Task: estimate the r2SCAN result for In$_4$N$_{13}$P$_3$Si$_3$ (P$\bar{4}$3n, #218).
Answer: net magnetization 0.0 Bohr magnetons per atom

Task: estimate the PBEsol result for a (10$\bar{1}$0)-oriented CTa$_2$Zn$_3$Zr$_3$ surface (P6$_3$/mcm, #193).
Answer: surface energy 2.0 J/m²